compound	symmetry	case	theory	remark	result
wolframite-type scandium tantalate	-	Ta-site Ti (Ti_Ta)	r²SCAN with HSE06 band edges	further charges may be stable	emission linewidth at 300 K for electron capture by the 0 charge state 0.70 eV
MoS2	-	Ag migration by the interstitial mechanism, bulk 2H, charge +1	RPA+ on r²SCAN's orbitals	this method missed its lab check	migration barrier in the (0 0 1) plane 0.48 eV
ZnCa2O3	Cmc2_1	O vacancy defect (Vac_O), Wyck. 4a, frac. coords. 0 0.37 0.05	r²SCAN with HSE06 band edges	further charges may be stable	number of unpaired electrons in the +2 charge state 0.00; number of unpaired electrons in the +1 charge state 1; number of unpaired electrons in the 0 charge state 0.00
Au2SrSi2	I4/mmm	(001) slab, terminated by a half layer of Au, with Si beneath	r²SCAN	-	work function φ 4.43 eV
VZrGe	I4/mmm	neutral Ge vacancy defect (Va_Ge), germanium chemical potential at its upper limit	r²SCAN	-	formation energy 4.08 eV
GaInCu2Te4	I-4	(101) slab, Cu-terminated, with Te beneath, from the bulk band edges	HSE	-	VBM depth below vacuum 5.14 eV
GaIn7O12	C2/c	(110) slab, In-terminated, with 3 O beneath, from the bulk band edges	HSE	-	electron affinity χ 4.75 eV
(Fe0.25Cr0.75)2O3	R-3c	random solid solution	r²SCAN+U	-	⟨dNN(Fe–O)⟩ 2.03 Å; ⟨dNN(Cr–O)⟩ 2.00 Å